DFT results

[ωB97M-V/SMD//B3LYP-D4] aqueous-phase oxidation of Ga(OH)₂(H₂O)-PH₂ (a model cluster for GaP) with H₂O₂ at the Ga-P bond, extra explicit H2O: 6, etchant: 1 mol/L, reaction type: multistep oxidation (remark: this method missed its lab check; includes the metal's uptake of water; the metal may hold too few waters): free energy of the pre-reaction complex with respect to the isolated reactants at 25 °C = -4.5 kJ/mol, Gibbs energy of activation Δ‡G for TS1 measured from the isolated reactants (formation of the Ga-O bond, 25 °C) = 43.9 kJ/mol, Gibbs energy change at 25 °C from the separated reactants to the first intermediate (bond uncleaved, metal bearing a new group other than water) = -6.2 kJ/mol, TS2 free energy referenced to the free reactants (H-transfer step, T = 25 °C) = 66.6 kJ/mol, Gibbs free energy of the second intermediate (bond intact, new non-water ligand on the metal) relative to the separated reactants at 25 °C = 12.1 kJ/mol, Gibbs free energy change from the separated reactants to the product complex at 25 °C = -355.6 kJ/mol
[ωB97M-V/SMD//B3LYP-D4] the aqueous oxidation of the Si-Si bond of SiF3-SiH2SiH3 (a cluster model of silicon) by H2O2, 3 further explicit waters, etchant at 1 mol/L, multistep oxidation (remark: this method missed its lab check): free energy of the pre-reaction complex with respect to the isolated reactants at 25 °C = 25.9 kJ/mol, Gibbs energy of activation Δ‡G for TS1 measured from the isolated reactants (formation of the Si-O bond, 25 °C) = 30.4 kJ/mol, Gibbs free energy of the first intermediate (adduct) relative to the separated reactants at 25 °C = 26.0 kJ/mol, second-intermediate free energy referenced to the free reactants (adduct, 25 °C) = 29.4 kJ/mol, free-energy level of the third transition state relative to the separated reactants, Si-O bond making with Si-Si and O-O scission and H transfer, 25 °C = 58.5 kJ/mol, Gibbs free energy change from the separated reactants to the product complex at 25 °C = -511.5 kJ/mol
[PBE0-D3(BJ)/SMD//B3LYP-D4] scission of the Si-O bond of Si(CH₂Cl)(CH₃)₂-OSiH₃ by water in aqueous medium, with Si(CH₂Cl)(CH₃)₂-OSiH₃ a cluster model of a silylated oxide or low-k film, +3 explicit H2O, pure H2O, associative (remark: this method missed its lab check): free energy of the pre-reaction complex with respect to the isolated reactants at 25 °C = 20.3 kJ/mol, Gibbs energy of activation Δ‡G for TS1 measured from the isolated reactants (formation of the Si-O bond, 25 °C) = 129.7 kJ/mol, Gibbs free energy of the first intermediate (adduct) relative to the separated reactants at 25 °C = 123.3 kJ/mol, second-intermediate free energy referenced to the free reactants (adduct, 25 °C) = 128.7 kJ/mol, Gibbs free energy of the third transition state (Si–O cleavage with 2 H transfers) relative to the separated reactants at 25 °C = 127.9 kJ/mol, Gibbs free energy change from the separated reactants to the product complex at 25 °C = 26.2 kJ/mol
[ωB97M-V/SMD//B3LYP-D4] Mo–O bond cleavage in MoO₂(OH)-OMoO₂OH (a cluster model of MoO₃) by F⁻ in aqueous solution, microsolvated by 6 extra waters, 1 mol/L etchant, metal binds the entering ligand first (remark: this method missed its lab check; includes the metal's uptake of water; the metal may hold too few waters; forms with a further bridge, which can be much lower, were left out): free energy of the pre-reaction complex with respect to the isolated reactants at 25 °C = -38.2 kJ/mol, G_rel of the Mo–F bond-forming, H-transfer transition state TS1 (25 °C, zero at separated reactants) = -17.5 kJ/mol, Gibbs free energy of the intermediate (bond intact, new non-water ligand on the metal) relative to the separated reactants at 25 °C = -63.7 kJ/mol, Gibbs free energy change from the separated reactants to the product complex at 25 °C = -37.5 kJ/mol
[ωB97M-V/SMD//B3LYP-D4] the aqueous cleavage of the In-As bond of In(OH)2(H2O)-AsH2 (a cluster model of InAs) by water, 2 further explicit waters, in pure water, hydrolysis (remark: this method missed its lab check; includes the metal's uptake of water; the metal may hold too few waters): free energy of the pre-reaction complex with respect to the isolated reactants at 25 °C = -2.5 kJ/mol, Gibbs energy of the first transition state relative to the separated reactants, 3 H transfers, 25 °C = 102.6 kJ/mol, ΔG(intermediate) vs. separated reactants (bond intact, no new ligand on the metal except H2O, 25 °C) = 47.4 kJ/mol, ΔG of TS2 vs. separated reactants (In–As cleavage, 25 °C) = 49.7 kJ/mol, Gibbs free energy change from the separated reactants to the product complex at 25 °C = 45.2 kJ/mol
[r2SCAN-D4/SMD//B3LYP-D4] Zr–O bond cleavage in Zr(OH)₃-OZr(OH)₃ (a cluster model of ZrO₂) by F⁻ in aqueous solution, no additional explicit H2O molecules, 1 mol/L etchant, path in which the incoming group first binds to the metal (remark: this method missed its lab check; includes the metal's uptake of water; the metal may hold too few waters; with so few waters the separated reactants lie too high, so the etchant seems too reactive; forms with a further bridge, which can be much lower, were left out): free energy of the pre-reaction complex with respect to the isolated reactants at 25 °C = -58.2 kJ/mol, Gibbs energy of activation Δ‡G for TS1 measured from the isolated reactants (formation of the Zr-F bond, 25 °C) = -42.8 kJ/mol, Gibbs free energy of the intermediate (bond intact, new non-water ligand on the metal) relative to the separated reactants at 25 °C = -107.2 kJ/mol, ΔG of TS2 vs. separated reactants (Zr–O cleavage, 25 °C) = -20.3 kJ/mol, Gibbs free energy change from the separated reactants to the product complex at 25 °C = -21.7 kJ/mol
[LC-ωPBE-D3(BJ)/SMD//B3LYP-D4] Si-Si bond cleavage in SiH₂(SiH₃)-SiH₃ (a cluster model of silicon) by HF in aqueous solution, plus 6 explicit H2O, etchant conc. 1 M, proceeding associatively (remark: this method missed its lab check): free energy of the pre-reaction complex with respect to the isolated reactants at 25 °C = 28.7 kJ/mol, free energy of TS1 with respect to the isolated reactants at 25 °C (Si–F formation with 2 H transfers) = 88.0 kJ/mol, G_rel of the intermediate (adduct, 25 °C, separated reactants as reference) = 81.5 kJ/mol, free energy of the second transition state (Si–Si bond breaking with hydrogen transfer) with respect to the isolated reactants at 25 °C = 118.3 kJ/mol, Gibbs free energy change from the separated reactants to the product complex at 25 °C = -33.0 kJ/mol
[r2SCAN-D4/SMD//B3LYP-D4] the aqueous oxidation of the Si-Ge bond of SiH2(OH)-GeH3 (a cluster model of SiGe) by H2O2 with NH3, 3 further explicit waters, etchant at 1 mol/L, its parts already together, multistep oxidation (remark: this method missed its lab check): free energy of the pre-reaction complex with respect to the isolated reactants at 25 °C = 8.4 kJ/mol, G_rel of the Si–O bond-forming, H-transfer transition state TS1 (25 °C, zero at separated reactants) = 26.1 kJ/mol, G_rel of the intermediate (adduct, 25 °C, separated reactants as reference) = 17.7 kJ/mol, G(TS2) − G(separated reactants) at 25 °C (TS2: Ge–O formation, Si–Ge and O–O cleavage, H transfer) = 12.0 kJ/mol, Gibbs free energy change from the separated reactants to the product complex at 25 °C = -436.8 kJ/mol
[ωB97M-V/SMD//B3LYP-D4] the aqueous cleavage of the Si-N bond of Si(NHSiH3)(OH)2-NHSiH3 (a cluster model of silicon nitride) by H2F3⁻, 3 further explicit waters, etchant at 1 mol/L, associative path (remark: this method missed its lab check): free energy of the pre-reaction complex with respect to the isolated reactants at 25 °C = 11.9 kJ/mol, G_rel of the Si–F bond-forming, H-transfer transition state TS1 (25 °C, zero at separated reactants) = 50.4 kJ/mol, G_rel of the intermediate (adduct, 25 °C, separated reactants as reference) = -13.8 kJ/mol, ΔG of TS2 vs. separated reactants (Si–N cleavage, 25 °C) = -6.2 kJ/mol, Gibbs free energy change from the separated reactants to the product complex at 25 °C = -54.6 kJ/mol
[LC-ωPBE-D3(BJ)/SMD//B3LYP-D4] aqueous cleavage of the B-O bond of B(OH)F-OSi(OH)3 (a cluster model of borosilicate glass) by F⁻ with NH4⁺, explicit solvation by 3 extra waters, 1 molar etchant in preassociated form, associative channel (remark: this method missed its lab check): free energy of the pre-reaction complex with respect to the isolated reactants at 25 °C = 12.8 kJ/mol, Gibbs free energy of the first intermediate (adduct) relative to the separated reactants at 25 °C = -26.6 kJ/mol, second-intermediate free energy referenced to the free reactants (adduct, 25 °C) = 31.4 kJ/mol, Gibbs free energy change from the separated reactants to the product complex at 25 °C = -20.2 kJ/mol
[LC-ωPBE-D3(BJ)/SMD//B3LYP-D4] wet-etch step in which H₂SO₄ in water breaks the Ga-N bond of the GaN cluster model Ga(OH)₂(H₂O)-NHGa(OH)₂(H₂O), with 3 extra waters treated explicitly, 1 mol L⁻¹ preassembled etchant, metal first coordinates the incoming group (remark: this method missed its lab check; includes the metal's uptake of water; the metal may hold too few waters; forms with a further bridge, which can be much lower, were left out): free energy of the pre-reaction complex with respect to the isolated reactants at 25 °C = -49.9 kJ/mol, Gibbs energy of activation Δ‡G for TS1 measured from the isolated reactants (formation of the Ga-O bond, 25 °C) = -31.3 kJ/mol, Gibbs free energy of the intermediate (bond intact, new non-water ligand on the metal) relative to the separated reactants at 25 °C = -73.0 kJ/mol, Gibbs free energy change from the separated reactants to the product complex at 25 °C = -82.3 kJ/mol
[ωB97M-V/C-PCM//B3LYP-D4] the aqueous cleavage of the Mo-O bond of MoO2(OH)-OMoO2OH (a cluster model of MoO3) by OH⁻, 1 further explicit water, etchant at 1 mol/L, hydrolysis (remark: this method missed its lab check; includes the metal's uptake of water; the metal may hold too few waters; with so few waters the separated reactants lie too high, so the etchant seems too reactive; forms with a further bridge, which can be much lower, were left out): free energy of the pre-reaction complex with respect to the isolated reactants at 25 °C = -123.5 kJ/mol, ΔGTS relative to the free reactants for Mo–O bond scission at 25 °C = -137.9 kJ/mol, Gibbs free energy change from the separated reactants to the product complex at 25 °C = -135.7 kJ/mol
[LC-ωPBE-D3(BJ)/SMD//B3LYP-D4] Hf-N scission by OH⁻ at an oxidized Hf nitride surface (aqueous, cluster model Hf(OH)₃-NH₂), explicit solvation by 3 extra waters, 1 molar etchant, hydrolytic mechanism (remark: this method missed its lab check; includes the metal's uptake of water; the metal may hold too few waters): free energy of the pre-reaction complex with respect to the isolated reactants at 25 °C = -144.7 kJ/mol, ΔGTS relative to the free reactants for Hf–N bond scission at 25 °C = -95.2 kJ/mol, Gibbs free energy change from the separated reactants to the product complex at 25 °C = -128.9 kJ/mol
[LC-ωPBE-D3(BJ)/SMD//B3LYP-D4] oxidation of the Si–C bond in low-k OSG (modeled as a Si(OSiH₃)₂(OH)-CH₃ cluster) by H₂SO₅ in water, 1 mol dm⁻³ preassociated etchant, 3 further water molecules treated explicitly, oxidation in more than one elementary step (remark: this method missed its lab check): free energy of the pre-reaction complex with respect to the isolated reactants at 25 °C = 17.7 kJ/mol, G_rel of the Si–O bond-forming, H-transfer transition state TS1 (25 °C, zero at separated reactants) = 79.9 kJ/mol, G_rel of the intermediate (adduct, 25 °C, separated reactants as reference) = 74.2 kJ/mol, Gibbs energy of the second transition state relative to the separated reactants (C-O forms, Si-C breaks, O-O breaks and 2 H transfers, 25 °C) = 191.6 kJ/mol, Gibbs free energy change from the separated reactants to the product complex at 25 °C = -322.4 kJ/mol
[ωB97M-V/SMD//B3LYP-D4] the aqueous oxidation of the Ge-H bond of Ge(SiH3)3-H (a cluster model of SiGe) by peracetic acid with HF, 3 further explicit waters, etchant at 1 mol/L, its parts already together, one-step oxidation (remark: this method missed its lab check): free energy of the pre-reaction complex with respect to the isolated reactants at 25 °C = 23.7 kJ/mol, Gibbs free energy change from the separated reactants to the product complex at 25 °C = -332.4 kJ/mol
[ωB97M-V/C-PCM//B3LYP-D4] aqueous oxidation of the Si-H bond of SiH(GeH₃)₂-H (a SiGe cluster model) by H₂O₂ with HF, 1 mol dm⁻³ preassociated etchant, 3 further water molecules treated explicitly, oxidation in more than one elementary step (remark: this method missed its lab check): free energy of the pre-reaction complex with respect to the isolated reactants at 25 °C = 40.2 kJ/mol, G_rel of the Si–O bond-forming, H-transfer transition state TS1 (25 °C, zero at separated reactants) = 145.1 kJ/mol, G_rel of the intermediate (adduct, 25 °C, separated reactants as reference) = 118.4 kJ/mol, Gibbs free energy change from the free reactants to the second transition state (H–O bond forms as the Si–H and O–O bonds break) at 25 °C = 145.6 kJ/mol, Gibbs free energy change from the separated reactants to the product complex at 25 °C = -387.0 kJ/mol